DFT results

| crystal | space group | system | method | remark | result |
|---|---|---|---|---|---|
| rhombohedral BaIrRhCu | R3m | - | DFT (PBEsol) | - | DOS near EF (about ±0.4 eV) 0.886 states/eV per atom; spin polarization around the Fermi energy -7.69 %; maximum site-projected spin moment 0.266 μ_B |
| tetragonal Sc4PdIn3 | P4/mmm | - | r2SCAN+D3(BJ) | - | DOS near EF (about ±0.2 eV) 0.657 states/eV per atom |
| hexagonal KZnP | P-6m2 | Hg_Zn, Hg doping level: 12.5% | HSE06 hybrid DFT | - | theoretical largest gap near EF 1.262 eV; theoretical HOMO-LUMO energy gap ΔEHL 1.262 eV |
| Sr2AlGeAs | P21/m | - | r2SCAN meta-GGA | - | bulk modulus 36 GPa |
| HfRuPdGa | I-4m2 | (100) surface, 10.5 Å film | WC | - | E_vac − EF 4.3 eV |
| cubic FrRbMnF6 | F-43m | - | HSE06 hybrid DFT | - | formation enthalpy -2.8 eV/atom |
| monoclinic MgPb3S3Se(010) surface | Cm | 10.2 Å thick layer | HSE06 hybrid DFT | - | mean nearest-neighbour (NN) spacing 2.631 angstrom; film thickness (nucleus to nucleus) 8.414 angstrom; shortest interatomic distance 2.401 angstrom |
| delafossite PtCoO2 | - | Al_Pt, 1/7 substitution | OFR2 | doubtful | DOS near EF (about ±0.4 eV) 0.259 states/eV per atom |
| orthorhombic RbBeF3(001) surface | P2_12_12_1 | 18.8 Å thick layer | r2SCAN meta-GGA | - | theoretical min. direct gap 7.494 eV |
| CrB-type WB | - | Re_W, 1/14 substitution | GAM | - | DOS near EF (about ±0.4 eV) 0.394 states/eV per atom |
| PdAgO2 | C2/m | (100) surface, 11.5 Å film | WC | doubtful: the gap is so narrow that the bands may be crossed or inverted | theoretical min. direct gap 0.413 eV |
| monoclinic Cd5ZnS2Se4 | Cm | V_S^{0} (site 1 of 2), pure-element reservoirs, 36-atom supercell | r2SCAN+rVV10 | - | defect formation energy 3.1 eV |
| rhombohedral ZrNb2N3 | R32 | - | rev-vdW-DF2 | - | DOS near EF (about ±0.4 eV) 0.336 states/eV per atom |
| CuNiO2 | C2/m | (100) surface, 4.8 Å film | DFT-LDA | - | net magnetization 0.0 μB/atom |
| monoclinic Ti3Hf2C2N3 | C2 | O_C (next to 2 Hf and 4 Ti), 1/10 substitution | HSE06 hybrid DFT | doubtful: it includes the strain energy of another functional's geometry | energy of substitution -3.0 eV |
| tetragonal Pt3Ag | I4/mmm | Cd_Ag, 1/8 substitution | r2SCAN meta-GGA | - | unit-cell parameter a 3.966 angstrom; c lattice constant 7.983 angstrom; average bond length at the dopant site (12 nearest neighbors) 2.815 angstrom; volume change per atom 0.335 % |